{"formula": "monoclinic ZrO2", "sg": "P21/c, #14", "case": "F–Ga complex (F_{i}–Ga_{Zr}), charge -1, spin 1/2, about C1 symmetry, nucleus: Ga with 4 O at 1.90 to 1.97 Å, part of the defect, 3.56 Å from the atom with the most spin", "xc": "PBEsol on HSE06 geometries", "remark": "this charge is never the stable one; the isotropic part lacks core polarization", "A_iso(⁶⁹Ga) [MHz]": -1.03, "⁶⁹Ga anisotropic hyperfine parameter b (A∥ = a + 2b) [MHz]": 0.26}
{"formula": "orthorhombic Ni2Si", "sg": "Pnma, #62", "case": "Sb interstitial", "xc": "PBEsol on r²SCAN geometries", "remark": "not checked against measurements; it pushes an atom of Si off its site", "Sb defect formation energy (reference: elemental bulk Sb) [eV]": 5.43}
{"formula": "Si", "case": "N–Al complex (N_{Si}–Al_{Si}), spin state with total moment 0 μB for defect charge 0 and 1 μB for defect charge -1", "xc": "HISS", "remark": "such values missed their lab check", "Franck–Condon energy E_FC in final charge state 0, from the ground-state geometry of initial charge state -1 [eV]": 0.78, "Franck–Condon energy E_FC in final charge state -1, from the ground-state geometry of initial charge state 0 [eV]": 0.37}
{"formula": "amorphous InZnO_x (In/Zn = 5/1)", "case": "O atom (of a hydroxyl; neighbours In at 2.10 Å (which has 4 O), In at 2.29 Å (6 O), In at 2.38 Å (6 O); H at 1.002 Å; 1.0 Å from the defect) at interstitial H (charge +1; as a hydroxyl; nearest metals In at 2.5 Å, In at 2.7 Å, In at 2.8 Å, In at 2.8 Å and In at 2.9 Å), 1 eV line broadening, absolute energy scale set by the measured peak of ZnO", "xc": "LAK with a full core hole on r²SCAN geometries", "remark": "not checked against measurements; a learned potential made the glass", "O K-edge XAS peak cross-section (1st of 2 peaks) [Mb]": 0.71, "oxygen K-edge photoabsorption cross section at peak 2 of 2 [Mb]": 1.41}